Calculated properties

compound  system  theory  remark  result
initially bare W(110) after adding 14.2 O per nm²  one impact of a neutral 25 eV Ar atom, θi = 0°, aimed at a spot 0.1 Å from the highest-lying W atom, trajectory line 1.59 Å from O lying 1.2 Å above the top and 1.61 Å from O lying 1.2 Å above the top, T = 0 K, depth counted down from the host's highest atom, negative above it  r²SCAN molecular dynamics  one trajectory, not a mean  kinetic energy of the projectile (at 44.3 fs) 7.50 eV; kinetic energy of the projectile (at 54.9 fs) 8.13 eV; kinetic energy of the projectile (at 65.2 fs) 8.36 eV; kinetic energy of the projectile (at 75.4 fs) 8.40 eV
structurally reorganized variant of NH2- and NH-bearing amorphous Si3N4  one impact of a neutral 5 eV H atom, perpendicular incidence, aimed 0.1 Å off the highest Si atom, path 0.60 Å from H (0.7 Å above the top) and 0.66 Å from N (at the top), substrate at 0 K, depths from the host's highest atom, positive downward, negative above  r²SCAN molecular dynamics  one trajectory, not a mean; a learned potential made the glass  kinetic energy of the projectile (at 0.3 fs) 5.01 eV; kinetic energy of the projectile (at 2.3 fs) 5.01 eV; kinetic energy of the projectile (at 4.4 fs) 4.94 eV; kinetic energy of the projectile (at 6.4 fs) 4.34 eV; kinetic energy of the projectile (at 8.5 fs) 2.58 eV; kinetic energy of the projectile (at 8.9 fs) 2.36 eV
initially bare Cu(111) after adding 9.1 Cl per nm²  one impact of a neutral 25 eV Ar atom, θi = 0°, aimed at a spot 0.1 Å from the highest-lying Cu atom, trajectory line 1.83 Å from Cl lying 1.6 Å above the top and 1.97 Å from Cl lying 1.6 Å above the top, T = 0 K, depth counted down from the host's highest atom, negative above it  r²SCAN molecular dynamics  one trajectory, not a mean  kinetic energy of the projectile (at 1.2 fs) 25.02 eV; kinetic energy of the projectile (at 7.1 fs) 24.85 eV; kinetic energy of the projectile (at 13.1 fs) 23.80 eV; kinetic energy of the projectile (at 19.3 fs) 19.85 eV; kinetic energy of the projectile (at 26.5 fs) 12.70 eV; kinetic energy of the projectile (at 38.6 fs) 1.65 eV
fluorinated m-HfO2(-111) (18.3 F nm⁻²) after 4.6 nm⁻² O → 2 F exchanges  one impact of a neutral 50 eV Ar atom, θi = 0°, aimed at a spot 0.1 Å from the highest-lying Hf atom, trajectory line 1.35 Å from F lying 1.2 Å above the top and 1.67 Å from F lying 1.0 Å above the top, T = 0 K, depth counted down from the host's highest atom, negative above it  r²SCAN molecular dynamics  one trajectory, not a mean  kinetic energy of the projectile (at 28.7 fs) 13.16 eV; kinetic energy of the projectile (at 36 fs) 17.57 eV; kinetic energy of the projectile (at 43.1 fs) 17.58 eV; kinetic energy of the projectile (at 50.1 fs) 17.56 eV
bare amorphous Al2O3  one impact of a neutral 15 eV Ar atom, incident along the normal, on a line that passes 0.79 Å from O 0.6 Å below the top and 0.88 Å from Al 1.2 Å below the top, slab at 0 K, depths below the host's highest atom, negative above it  r²SCAN molecular dynamics  the total energy wasn't well conserved; one trajectory, not a mean; a learned potential made the glass  kinetic energy of the projectile (at 1.3 fs) 15.02 eV; kinetic energy of the projectile (at 8.9 fs) 14.88 eV; kinetic energy of the projectile (at 16.7 fs) 13.51 eV; kinetic energy of the projectile (at 25.4 fs) 7.85 eV; kinetic energy of the projectile (at 34.2 fs) 2.23 eV; kinetic energy of the projectile (at 46.5 fs) 0.77 eV
dimerized Si(100) (2×1) with a single Br chemisorbed on every dimer atom  one impact of a neutral 25 eV Ar atom, normal incidence, aimed at a point 0.1 Å from the middle of the widest gap between the top atoms, trajectory passing 1.90 Å from a Si atom 1.2 Å below the top and 0.15 Å from a Si atom 2.5 Å below the top, slab at 0 K, depth measured down from the host's highest atom, negative above it  r²SCAN molecular dynamics  one trajectory, not a mean  kinetic energy of the projectile (at 568 fs) 0.02 eV